crystal	space group	system	method	remark	surface energy [J/m2]
Cr2WNbN2	P4/nmm	(100) surface, 4.5 Å thick film	MACE-MPA-0 (machine-learned potential)	-	2.59
sodium thallide	Fd-3m	(001) surface, 17.3 Å thick film	r2SCAN+SOC	doubtful: it includes the strain energy of another functional's geometry	0.44
Ga2Sc2Mg	P4/mbm	(100) surface, 7.2 Å thick film	GGA-PBEsol	-	1.57
ZnCdSeTe	R3m	(11-20) surface, 6.6 Å thick film	revPBE+D3	doubtful: it includes the strain energy of another functional's geometry	0.51
chalcopyrite copper gallium ditelluride	-	(110) surface, 8.5 Å thick film	SevenNet-0+D3(BJ) (machine-learned potential)	-	0.51
α-quartz germanium(IV) oxide	P3_221	(0001) surface, 19.0 Å thick film	MACE-MPA-0+D3(BJ) (machine-learned potential)	-	0.81
wurtzite MgTe	P63mc	(11-20) surface, 16.0 Å film	GGA-PBEsol	-	0.34
LiSbF2Br2	Pmn2_1	(100) surface, 5.9 Å thick film	GGA-PBEsol	-	0.21
LaTeF	P4/nmm	(100) surface, 8.5 Å thick film	GGA-PBEsol	-	0.64
BiBaLi	P-6m2	(11-20) surface, 4.9 Å thick film	PBE+rVV10L	doubtful: it includes the strain energy of another functional's geometry	0.60
Pb2Si	Imm2	(010) surface, 13.9 Å thick film	MS2	doubtful: it includes the strain energy of another functional's geometry	0.07
InSc5N6	Cmmm	(010) surface, 20.5 Å thick film	GGA-PBE	-	1.14
Al12Mo	Im-3	(001) surface, 7.6 Å thick film	GGA-PBE	-	1.13
AlMg	Fd-3m	(001) surface, 10.6 Å thick film	PET-MAD-S 1.6 (machine-learned potential)	-	0.90
CuCo	P2/m	(001) surface, 18.2 Å thick film	MACE-MPA-0 (machine-learned potential)	-	1.60
L12 Cu3Au	Pm-3m	(111) surface, 8.6 Å film	GGA-PBEsol	-	1.35